compound & symmetry & functional & valence spin splitting [meV] & valence spin splitting coefficient α [eV Å] & conduction spin splitting [meV] & conduction spin splitting coefficient α [eV Å] \\
\hline
diindium triselenide (In$_{2}$Se$_{3}$) & C2/m, No. 12 & r2SCAN+SOC & 0.00 & 0.00 & 0.00 & 0.00 \\
CaSnP$_{2}$O$_{8}$ & P$\bar{3}$, No. 147 & r2SCAN+SOC & 0.00 & 0.00 & 0.00 & 0.00 \\
Cs$_{2}$SeF$_{6}$ & P$\bar{3}$m1, No. 164 & r2SCAN+SOC & 0.00 & 0.00 & 0.00 & 0.00 \\
Y6UO12 & R-3 & r2SCAN+SOC & 0.00 & 0.00 & 0.00 & 0.00 \\
TlGeCl$_{2}$F & P2$_{1}$/m, No. 11 & r2SCAN+SOC & 0.00 & 0.00 & 0.00 & 0.00 \\
ZrHgNa$_{2}$Se$_{4}$ & P2/m, No. 10 & r2SCAN+SOC & 0.00 & 0.00 & 0.00 & 0.00 \\
AgSn$_{2}$P$_{3}$O$_{12}$ & R$\bar{3}$, No. 148 & r2SCAN+SOC & 0.00 & 0.00 & 0.00 & 0.00 \\
WBa$_{5}$N$_{5}$ & C2/m, No. 12 & r2SCAN+SOC & 0.00 & 0.00 & 0.00 & 0.00 \\